Calculated properties

When S4 Sc3 Y1 in No. 221 is calculated with mBEEF, the heat of formation is -2.00 eV per atom.
When Ru2 Sb1 Zr1 in No. 123 is calculated with WC (remark: doubtful: it includes the strain energy of another functional's geometry), the heat of formation is -0.44 eV per atom.
We ran SevenNet-l3i5 (machine-learned potential) on Ta4GeSi7 in Pmm2 and found that its heat of formation is -0.35 eV per atom.
When Ni1 Si4 Ta1 in No. 166 is calculated with MS0, the heat of formation is -0.01 eV per atom.